Calculated properties

When cubic Co2O3 (cobaltic oxide) (space group Ia-3, No. 206) is calculated with r2SCAN meta-GGA, the volume per atom is 8.7 Å³/atom.

When trigonal HgAsSb (space group P3m1, No. 156) (+1% isotropic strain within the (0001) plane) is calculated with r2SCAN meta-GGA, the volume per atom is 27.3 Å³/atom.

When In3NP2 (space group P3m1) (-1.6% biaxial strain in the (0001) plane) is calculated with GGA-PBEsol, the volume per atom is 21.4 Å³/atom.

When trigonal ordered Ga0.5Al0.5P0.625As0.375 (space group P3m1, No. 156) is calculated with r2SCAN meta-GGA, the volume per atom is 21.3 Å³/atom.